Simulation summary

At the SevenNet-l3i5+D3(BJ) (machine-learned potential) level, a sheet of HfZrS4 [C2/m] (1 layer) shows a cleaving energy of 0.38 J m-2.
At the Stillinger-Weber (force field) level, ZnCdS2 [P-4m2] shows a θD from elastic constants of 321.4 K.